Computed values

[DFT (r2SCAN)] KLi2P (space group Pmmn), (011) surface: γ_surf = 0.41 J m-2